With rev-vdW-DF2, we obtain for OH adsorbed on bare Mo(110) (coverage 0.89 per nm², intact) a shortest interfacial O-Mo bond, adsorbate O to substrate Mo of 2.14 Å.